First-principles data

bare TiN(100) versus amorphous Si3N4 with 4.3 NH2 and 4.3 NH per nm², initial uptake of RuO4 after the inhibitor ethanethiol (100 Pa; a full layer wherever it stays), precursor at 10 Pa
functional: transition-state theory on rev-vdW-DF2//r2SCAN+rVV10 (no better than guessing on published processes)
remark: this method missed its lab check on sticking probabilities; first steps on ideal surfaces, not a film's selectivity; one patch of a glass that a learned potential made; the limits are for a further step that takes 1 s or no time; the slab has a lower form; this approach missed its lab check on selectivity; uptake on TiN(100) is rough
lower limit of log10 of the uptake rate on TiN(100) over that on Si3N4 (350 °C): 7.8
upper limit of log10 of the uptake rate on TiN(100) over that on Si3N4 (350 °C): 10.1